DFT results

Formula & Symmetry & System & Method & Remark & ΔE$_{sub}$ [eV] \\
\hline
tetragonal ZnSb$_{2}$ & P4$_{3}$2$_{1}$2, #96 & cadmium replacing zinc ($\mathrm{Cd_{Zn}}$), 1 in every 8 substituted & PBEsol & - & 0.13 \\
hexagonal ZnAg$_{4}$Sr & P$\bar{6}$m2, #187 & palladium replacing silver ($\mathrm{Pd_{Ag}}$) (8-fold site), 1 in every 24 substituted & r2SCAN+rVV10 & - & -0.66 \\
monoclinic Sn$_{2}$ZnBa & C2/c, #15 & gold replacing zinc ($\mathrm{Au_{Zn}}$), 1 in every 8 substituted & AM05 & doubtful: it includes the strain energy of another functional's geometry & -0.54 \\
orthorhombic AuPdLa$_{2}$Mg$_{4}$ & Amm2, #38 & nickel replacing gold ($\mathrm{Ni_{Au}}$), 1 in every 4 substituted & r2SCAN & - & 1.31 \\
triclinic ZnLiBO$_{3}$ & P$\bar{1}$, #2 & germanium replacing boron ($\mathrm{Ge_{B}}$) (site 2 of 2), 1 in every 8 substituted & r2SCAN & - & 4.34 \\
tetragonal Al$_{3}$Cu$_{2}$Rh & P4/mmm, #123 & silicon replacing aluminum ($\mathrm{Si_{Al}}$) (next to 6 Al, 4 Cu and 4 Rh), 1 in every 12 substituted & r2SCAN & - & 1.09 \\
D022 tantalum trialuminide & - & silver replacing tantalum ($\mathrm{Ag_{Ta}}$), 1 in every 9 substituted & r2SCAN-L & doubtful: it includes the strain energy of another functional's geometry & 2.33 \\
triclinic Ga$_{5}$InAs$_{3}$Sb$_{3}$ & P1, #1 & zinc replacing gallium ($\mathrm{Zn_{Ga}}$) (site 4 of 5), 1 in every 20 substituted & LDA & doubtful & 0.42 \\
monoclinic Ru$_{5}$Y$_{6}$Mg & C2/m, #12 & iron replacing ruthenium ($\mathrm{Fe_{Ru}}$) (site 3 of 3), 1 in every 10 substituted & PBEsol & - & 1.10 \\
rhombohedral W$_{3}$Ta$_{4}$ & R$\bar{3}$m, #166 & vanadium replacing tantalum (next to 5 Ta and 3 W), 1 in every 16 substituted & PBEsol & - & 0.08 \\
Mg3Y2Cu & R-3m & Ag substituting for Cu, 1 in 4 & HSE06 & doubtful: it includes the strain energy of another functional's geometry & -0.48 \\
gamma titanium aluminide & - & copper replacing titanium ($\mathrm{Cu_{Ti}}$), 1 in every 16 substituted & r2SCAN & - & 0.89 \\
chalcopyrite magnesium germanium phosphide & - & yttrium replacing magnesium ($\mathrm{Y_{Mg}}$), 1 in every 8 substituted & PBEsol & - & 0.12 \\
monoclinic GeSi$_{3}$C$_{3}$Sn & C2, #5 & boron replacing carbon ($\mathrm{B_{C}}$) (site 4 of 4), 1 in every 12 substituted & r2SCAN & - & 0.34 \\
monoclinic Al$_{2}$Ca$_{6}$O & C2/m, #12 & sulfur replacing oxygen ($\mathrm{S_{O}}$), 1 in every 4 substituted & HSE06 & - & 2.26 \\
Sb4SeTe5 & R3m & Ge substituting for Sb (site 2 of 4), 1 in 16 & HSE06+D3(BJ) & doubtful: it includes the strain energy of another functional's geometry & 0.15 \\